Simulation summary

Crystal	Space group	Case	Method	Energy of substitution [eV]
InNaS2	R-3m	S-site Cl, substituted fraction x = 1/14	MACE-MPA-0 (machine-learned potential)	-0.70
Al2Ga4P5N	C2	Al-site Zn, substituted fraction x = 1/6	r²SCAN	1.78